Calculated properties

With r2SCAN+rVV10, we obtain for a film of orthorhombic Ta3S2 (010) on D88 Ti5Si3 (10-11) an interfacial work of separation of 1.72 J m⁻², a d_min (film–substrate) of 2.23 Å and a junction contact potential of 1.36 eV.

With r2SCAN+rVV10, we obtain for a film of rhombohedral KLaS2 (10-14) on cubic GeTe (100) an interfacial work of separation of 0.607 J m⁻², a d_min (film–substrate) of 2.53 Å and a potential step due to the interface dipole of -1.45 eV.

Calculations on hexagonal InGaO3 (0001) contacted by tetragonal CuAl2 (211) with r2SCAN+rVV10 with HSE06 band edges (remark: this method failed a lab check: a barrier's change between two metals on one substrate) yield a barrier height ΦBn of -0.336 eV and a barrier height ΦBp of 3.63 eV.

With r2SCAN+rVV10, we obtain for Pt3Sn (111) deposited on rutile-structured TiO2 (100) a metal–substrate distance of 2.66 Å.

With r2SCAN+rVV10, we obtain for a film of tetragonal FePd (001) on tetragonal Ga2AsP (001) [zincblende (100)] (remark: this method failed a lab check: work of separation) an interfacial work of separation of 2.59 J m⁻².

Calculations on a BiTeCl/ZrSe3 heterobilayer with HSE06 with r2SCAN's spin-orbit shift yield a theoretical bandgap of the bottom layer of 1.22 eV and a theoretical bandgap of the top layer of 1.54 eV.

With r2SCAN+rVV10, we obtain for R-3m RbLaO2(0001) on I-42d CuGaS2(101) an interfacial work of separation of 0.210 J m⁻², a d_min (film–substrate) of 3.23 Å and a potential step due to the interface dipole of -2.38 eV.

Calculations on a film of rhombohedral NiS (10-11) on tetragonal PbF4 (001) with r2SCAN+rVV10 yield a d_min (film–substrate) of 1.80 Å and a potential step due to the interface dipole of -2.99 eV.

Calculations on a film of body-centered cubic Nb (110) on cubic NaF (100), lattice match 2 with r2SCAN+rVV10 (remark: this method failed a lab check: work of separation) yield an interfacial work of separation of 0.423 J m⁻².

With r2SCAN+rVV10, we obtain for R-3m RbSmO2(10-14) on P42/mnm TiO2(110) an interfacial work of separation of 0.448 J m⁻², a d_min (film–substrate) of 2.55 Å and a potential step due to the interface dipole of -1.25 eV.

Calculations on a film of hexagonal C (0001) on emplectite BiCuS2 (001) with r2SCAN+rVV10 yield a d_min (film–substrate) of 3.26 Å and a potential step due to the interface dipole of -0.519 eV.

With r2SCAN+rVV10, we obtain for a film of rhombohedral NiCl2 (0001) on rhombohedral Al2O3 (0001) an interfacial work of separation of 0.342 J m⁻², a d_min (film–substrate) of 2.61 Å and a potential step due to the interface dipole of -0.494 eV.

Calculations on a film of monoclinic Ta6S (100) on cubic PdCu3 (110) with r2SCAN+rVV10 yield an interfacial work of separation of 3.74 J m⁻², a d_min (film–substrate) of 2.42 Å and a junction contact potential of -0.512 eV.

Calculations on the interface between Sc and Ge (110) with r2SCAN with HSE06 band edges yield a barrier height ΦBn of 0.469 eV and a barrier height ΦBp of 0.184 eV.

Calculations on monoclinic BiVO4 (010) covered by λ-LaBO3 (101) with r2SCAN+rVV10 with HSE06 band edges yield a ΔEv (film relative to the substrate) of -0.128 eV and a ΔEc (film relative to the substrate) of 3.47 eV.

With r2SCAN+rVV10 with HSE06 band edges, we obtain for P-6m2 NbN(10-10) on Pnma NdGaO3(001) (remark: this method failed a lab check: a barrier's change between two metals on one substrate; 4f levels left out) a barrier height ΦBn of 2.00 eV and a barrier height ΦBp of 3.67 eV.

Calculations on C2 Ni5Ge3(001) on F-43m BP(111)B with r2SCAN+rVV10 yield a d_min (film–substrate) of 1.94 Å and a potential step due to the interface dipole of -0.557 eV.

With r2SCAN+rVV10, we obtain for a film of orthorhombic BiTaO4 (010) on hexagonal ZnO (11-20) an interfacial work of separation of 1.08 J m⁻², a d_min (film–substrate) of 2.04 Å and a potential step due to the interface dipole of -1.80 eV.

Calculations on cubic BP (111)B contacted by hexagonal Zr3Al3C5 (0001) with r2SCAN+rVV10 with HSE06 band edges (remark: this method failed a lab check: a barrier's change between two metals on one substrate) yield a barrier height ΦBn of 0.809 eV and a barrier height ΦBp of 1.14 eV.

With r2SCAN+rVV10 with HSE06 band edges, we obtain for tetragonal BaTiO3 (100) covered by P-AuBr (001) a ΔEv (film relative to the substrate) of -0.611 eV and a ΔEc (film relative to the substrate) of -1.39 eV.

Calculations on a film of body-centered cubic Li (100) on trigonal Ni2In3 (01-11) with r2SCAN+rVV10 yield an interfacial work of separation of 1.71 J m⁻², a d_min (film–substrate) of 2.41 Å and a junction contact potential of -1.22 eV.

With r2SCAN+rVV10 with HSE06 band edges, we obtain for Pnma LaCrO3(110) on P3221 SiO2(10-10) a ΔEv (film relative to the substrate) of 2.80 eV and a ΔEc (film relative to the substrate) of -0.661 eV.

Calculations on P63/mmc BaAgP(10-10) on P42/mnm TiO2(100) with r2SCAN+rVV10 with HSE06 band edges yield a ΔEv (film relative to the substrate) of 3.12 eV and a ΔEc (film relative to the substrate) of 0.478 eV.

With r2SCAN+rVV10 with HSE06 band edges, we obtain for cubic Ge (111) covered by cubic Li2Te (111) a ΔEv (film relative to the substrate) of -1.47 eV and a ΔEc (film relative to the substrate) of 0.783 eV.